DFT results

At the r²SCAN level, NaSb3O4I2 [Amm2] shows a bulk modulus B of 46 GPa.

According to r²SCAN, BaBe3O4 [P-62c] has a bulk modulus B of 144 GPa.

At the r²SCAN level, Mn3ZnC [Pm-3m] shows a bulk modulus B of 121 GPa.

At the r²SCAN level, Mg8V5O16 [P1] shows a bulk modulus B of 168 GPa.